DFT results

Pt2RhZn4 (space group I4/mmm), neutral Rh_Zn, 28-atom cell, from the pure elements
functional: MS-B86bl
remark: doubtful: it includes the strain energy of another functional's geometry
defect formation enthalpy ΔHf: 1.63 eV

PbSn4Te5 (space group C2/m), neutral Pb_i, 30-atom cell, from the pure elements
functional: PET-OMat-S (machine-learned potential)
defect formation enthalpy ΔHf: 1.51 eV

Bi2KO6Sb (space group R3), neutral V_K, 40-atom cell, from the pure elements
functional: r²SCAN
defect formation enthalpy ΔHf: 3.39 eV

CaCu4La2Si4 (space group Immm), neutral Cu_Si (3-fold site), 33-atom cell, from the pure elements
functional: N12
remark: doubtful: it includes the strain energy of another functional's geometry
defect formation enthalpy ΔHf: 1.45 eV

Al3IrTi (space group Pm-3m), neutral H_i, 30-atom cell, from the pure elements
functional: r²SCAN+rVV10
remark: doubtful: it includes the strain energy of another functional's geometry
defect formation enthalpy ΔHf: 0.82 eV

Cd4Al6O12Te (space group I-43m), neutral Al-on-Cd antisite, 46-atom cell, from the pure elements
functional: GGA-PBEsol
defect formation enthalpy ΔHf: -1.24 eV

Cu6LaPd6 (space group C2/m), neutral V_Pd (site 2 of 3), 26-atom cell, from the pure elements
functional: r²SCAN
defect formation enthalpy ΔHf: 1.45 eV

Cd4Hg2SSe5 (space group R3), neutral F_i, 24-atom cell, from the pure elements
functional: GGA-PBEsol
defect formation enthalpy ΔHf: -1.65 eV

Mo2Ta3W4 (space group P-3m1), neutral Ta_W (next to 3 Mo, 4 Ta and 1 W), 36-atom cell, from the pure elements
functional: GGA-PBEsol
defect formation enthalpy ΔHf: 0.01 eV

CsScSe5U (space group Cmcm), neutral Sc_i, 32-atom cell, from the pure elements
functional: GGA-PBEsol
defect formation enthalpy ΔHf: -0.59 eV

AlCrLa3S7 (space group P63), neutral O_i, 24-atom cell, from the pure elements
functional: SCAN+rVV10
remark: doubtful: it includes the strain energy of another functional's geometry
defect formation enthalpy ΔHf: -1.31 eV

AuPt9Rh2 (space group P4/mmm), neutral Au_Pt (site 3 of 4), 24-atom cell, from the pure elements
functional: MACE-MPA-0 (machine-learned potential)
defect formation enthalpy ΔHf: 0.40 eV

marcasite FeS2, neutral V_S, 24-atom cell, Fe-rich
functional: PET-OMat-S (machine-learned potential)
defect formation enthalpy ΔHf: 1.81 eV

ordered InP0.125As0.75Sb0.125 (space group Cm), neutral V_In (site 3 of 8), 32-atom cell, from the pure elements
functional: PET-MAD-S 1.6 (machine-learned potential)
defect formation enthalpy ΔHf: 3.91 eV

Cu2HgGeSe2Te2 (space group Fmm2), neutral Ge vacancy, 32-atom cell, from the pure elements
functional: DFT-LDA
remark: doubtful: it includes the strain energy of another functional's geometry
defect formation enthalpy ΔHf: 1.88 eV

ordered AlP0.8As0.2 (space group Cm), neutral F_i, 50-atom cell, from the pure elements
functional: SevenNet-l3i5 (machine-learned potential)
defect formation enthalpy ΔHf: -2.83 eV

ordered ZnSe0.75Te0.25 (space group Amm2), neutral V_Zn (next to 3 Se and 1 Te), 32-atom cell, from the pure elements
functional: vdW-DF
remark: doubtful: it includes the strain energy of another functional's geometry
defect formation enthalpy ΔHf: 2.02 eV

PdPtRuTa (space group Pmmm), neutral Pt_Ta, 32-atom cell, from the pure elements
functional: BEEF-vdW
remark: doubtful: it includes the strain energy of another functional's geometry
defect formation enthalpy ΔHf: 2.54 eV

Cu14ZnSn (space group Amm2), neutral Cu vacancy (site 5 of 7), 48-atom cell, from the pure elements
functional: BEEF-vdW
remark: doubtful: it includes the strain energy of another functional's geometry
defect formation enthalpy ΔHf: 0.93 eV

CoTa2Ti2 (space group I4/mmm), neutral Ti_Co, 25-atom cell, from the pure elements
functional: BEEF-vdW
remark: doubtful: it includes the strain energy of another functional's geometry
defect formation enthalpy ΔHf: 1.11 eV

Nb2VCN2 (space group P3m1), neutral N interstitial, 48-atom cell, from the pure elements
functional: GGA-PBEsol
defect formation enthalpy ΔHf: 3.06 eV

Ag14GaGe (space group Amm2), neutral Ga_i, 32-atom cell, from the pure elements
functional: WC
remark: doubtful: it includes the strain energy of another functional's geometry
defect formation enthalpy ΔHf: 1.68 eV

Al7As3Sb4 (space group R3m), neutral V_Sb (site 3 of 4), 42-atom cell, from the pure elements
functional: GGA-PBEsol
defect formation enthalpy ΔHf: 2.78 eV

HfZr2Rh2NiAl3 (space group Cm), neutral Al vacancy (site 1 of 2), 27-atom cell, from the pure elements
functional: MACE-MPA-0 (machine-learned potential)
defect formation enthalpy ΔHf: 2.57 eV